Calculated properties

When an ordered monolayer of the carboxylic acid C8H8O2 (R-COOH → RCOO* + H*, R = benzyl, H* on a surface anion) on (001) face of bare monoclinic WO3 (1-molecule cell, 1.84 molecules/nm²) is calculated with r2SCAN+rVV10 on rev-vdW-DF2 geometries (remark: this kind of calculation missed its lab check; such changes were mostly too negative; protons moved, so the layer isn't quite the equation's product), the work function change upon coating (vacuum level shift, no band bending) is -1.29 eV. We ran r2SCAN+rVV10 on rev-vdW-DF2 geometries on an ordered monolayer of the carboxylic acid C13H26O2 (R-COOH → RCOO* + H*, R = dodecyl, H* on a surface anion) on rutile TiO2, clean (110) surface (1-molecule cell, 2.61 molecules/nm²) (remark: this kind of calculation missed its lab check; sensitive to the slab's thickness; such changes were mostly too negative) and found that its work function change upon coating (vacuum level shift, no band bending) is -1.50 eV. When an ordered monolayer of the thiol C6H5F9S (R-SH → RS* + ½ H2, R = 1H,1H,2H,2H-perfluorohexyl) on clean Ir(111) (1-molecule cell, 2.62 molecules/nm²) is calculated with rev-vdW-DF2 (remark: this kind of calculation missed its lab check; such changes were mostly too negative), the coating-induced work function change is -0.54 eV. When an ordered monolayer of the sulfonic acid C10H5F17O3S (R-SO3H → RSO3* + ½ H2, R = 1H,1H,2H,2H-perfluorodecyl) on clean Mo(110) (1-molecule cell, 2.38 molecules/nm²) is calculated with r2SCAN+rVV10 on rev-vdW-DF2 geometries (remark: this kind of calculation missed its lab check; such changes were mostly too negative), the coating-induced work function change is -1.46 eV. We ran r2SCAN+rVV10 on rev-vdW-DF2 geometries on an ordered monolayer of the phosphonic acid C12H27O3P (R-PO(OH)2 → RPO3H* + H*, R = dodecyl, H* on a surface anion) on bare GaN(10-10) surface (2-molecule cell, 2.43 molecules/nm²) (remark: this kind of calculation missed its lab check; such changes were mostly too negative; protons moved, so the layer isn't quite the equation's product) and found that its work function change upon coating (vacuum level shift, no band bending) is 0.71 eV. We ran r2SCAN+rVV10 on rev-vdW-DF2 geometries on an ordered monolayer of the carboxylic acid C5H10O2 (R-COOH → RCOO* + ½ H2, R = butyl) on bare ZrN(100) surface (1-molecule cell, 3.18 molecules/nm²) (remark: this kind of calculation missed its lab check; such changes were mostly too negative) and found that its coating-induced work function change is 0.17 eV. We ran optB88-vdW on rev-vdW-DF2 geometries on an ordered monolayer of the alkyne C14H26 (R-C≡CH → RCC* + ½ H2, R = dodecyl) on clean Ni(111) (1-molecule cell, 4.81 molecules/nm²) (remark: this kind of calculation missed its lab check; such changes were mostly too negative; noisy by about 0.05 eV) and found that its coating-induced work function change is -1.46 eV. We ran BEEF-vdW on rev-vdW-DF2 geometries on an ordered monolayer of the sulfonic acid C12H26O3S (R-SO3H → RSO3* + H*, R = dodecyl, H* on a surface anion) on uncoated beta-Ga2O3(010) (1-molecule cell, 1.46 molecules/nm²) (remark: this kind of calculation missed its lab check; such changes were mostly too negative) and found that its work function change upon coating (vacuum level shift, no band bending) is -0.63 eV. When an ordered monolayer of the carboxylic acid C7H6O2 (R-COOH → RCOO* + ½ H2, R = phenyl) on bare NiAl(110) surface (2-molecule cell, 4.33 molecules/nm²) is calculated with BEEF-vdW on rev-vdW-DF2 geometries (remark: this kind of calculation missed its lab check; such changes were mostly too negative), the coating-induced work function change is -1.90 eV. When an ordered monolayer of the alcohol C10H5F17O (R-OH → RO* + H*, R = 1H,1H,2H,2H-perfluorodecyl, H* on a surface anion) on bare tetragonal SrTiO3(001), TiO2-ended (1-molecule cell, 1.65 molecules/nm²) is calculated with rev-vdW-DF2 (remark: this kind of calculation missed its lab check; such changes were mostly too negative), the work function change upon coating (vacuum level shift, no band bending) is -0.03 eV. We ran optB88-vdW on rev-vdW-DF2 geometries on an ordered monolayer of the phosphonic acid C12H11O3P (R-PO(OH)2 → RPO3H* + H*, R = biphenyl-4-yl, H* on a surface anion) on bare wurtzite ZnO(10-10) (2.98 molecules per nm², 1 per cell) (remark: this kind of calculation missed its lab check; such changes were mostly too negative) and found that its work function change upon coating (vacuum level shift, no band bending) is -0.56 eV. We ran r2SCAN+rVV10 on rev-vdW-DF2 geometries on an ordered monolayer of the carboxylic acid C5H10O2 (R-COOH → RCOO* + ½ H2, R = butyl) on clean Pd(111) (1-molecule cell, 3.81 molecules/nm²) (remark: this kind of calculation missed its lab check; r2SCAN+rVV10's magnetism here may be an artefact; such changes were mostly too negative) and found that its coating-induced work function change is -0.87 eV.